We ran PBEsol on calcium zirconium trioxide in R-3, rhombohedral and found that its electron band mass is 1.82 m_0.

We ran AM05 on Br2Cl4Cs2Hf in I4/mmm, tetragonal (remark: doubtful) and found that its electron band mass is 1.78 m_0.

When KNa2Sc3Se6 in Cm, monoclinic is calculated with r2SCAN+D3(BJ) (remark: doubtful), the electron band mass is 0.86 m_0.

When Li2MgZnAs2 in P-4m2 (1 + 1 superlattice) is calculated with LDA, the electron band mass is 0.08 m_0.

When AlCu2InO4 in C2/m, monoclinic is calculated with LDA+U, the electron band mass is 0.45 m_0.

We ran PBEsol on O2P4S2SeTe in Cm, monoclinic and found that its electron band mass is 0.31 m_0.

When O8Se3Te in Pm, monoclinic is calculated with SCAN+rVV10 (remark: doubtful), the electron band mass is 1.60 m_0.

We ran LDA (VWN) on Cl6Fr2ScTl in Fm-3m, cubic and found that its electron band mass is 1.50 m_0.

When Ba2O6SbTl in I4/m, tetragonal is calculated with rVV10, the electron band mass is 0.40 m_0.

We ran r²SCAN on OSY in Cmce, orthorhombic (remark: doubtful) and found that its electron band mass is 0.54 m_0.

We ran PBEsol on Al2MgSe4 in I-4, tetragonal and found that its electron band mass is 0.23 m_0.

When BrCdF2K in P4/mmm, tetragonal is calculated with rSCAN, the electron band mass is 0.36 m_0.

When AsO5Ta in P4/nmm, tetragonal is calculated with vdW-DF2, the electron band mass is 0.51 m_0.

We ran r2SCAN+D3(BJ)-ATM on Rb5LiSOTe in P4mm and found that its electron band mass is 0.40 m_0.

We ran r²SCAN on CdSe3TeZn3 in Pmm2, orthorhombic and found that its electron band mass is 0.11 m_0.

We ran HISS on AgSSeY in R3m, rhombohedral and found that its electron band mass is 0.81 m_0.

When Cd4S3Te in P-4m2, tetragonal is calculated with HSE06, the electron band mass is 0.14 m_0.

When BiGaO3 in Cm is calculated with PBEsol, the electron band mass is 0.36 m_0.

We ran PBEsol on AlAs2Ga2P in P3m1, trigonal and found that its electron band mass is 0.07 m_0.

When lutetium orthotantalate in Cmc2_1, orthorhombic is calculated with SOGGA, the electron band mass is 1.72 m_0.

We ran PBEsol on CsNbTe4Tl2 in I-42m, tetragonal and found that its electron band mass is 0.82 m_0.

We ran optPBE-vdW on BaCl3S3Sr2Tl3 in Cm, monoclinic and found that its electron band mass is 0.36 m_0.

When In2S2Se2Sr in Cccm, orthorhombic is calculated with PBEsol, the electron band mass is 0.23 m_0.

When Cs2BaMgI2Br4 in I4/mmm is calculated with HSE06, the electron band mass is 0.31 m_0.

We ran WC on AsK2PZn2 in P-6m2, hexagonal and found that its electron band mass is 0.08 m_0.

We ran MS0 on Cu3RbSSe in P3m1, trigonal and found that its electron band mass is 0.44 m_0.

We ran HSE06 on AsBa2I in R-3m, rhombohedral and found that its electron band mass is 0.44 m_0.

We ran HLE16 on In2Na2OSe3 in C2, monoclinic and found that its electron band mass is 0.43 m_0.

We ran LDA on MgZnCd3Te5 in P1 and found that its electron band mass is 0.08 m_0.

We ran r2SCAN+D3(BJ) on AsISe in P3m1, trigonal (remark: doubtful) and found that its electron band mass is 0.29 m_0.

We ran PBEsol on LiNiScSi in F-43m, cubic and found that its electron band mass is 0.93 m_0.

We ran LDA on CsF6Ge2Rb in Pm, monoclinic (remark: doubtful) and found that its electron band mass is 1.59 m_0.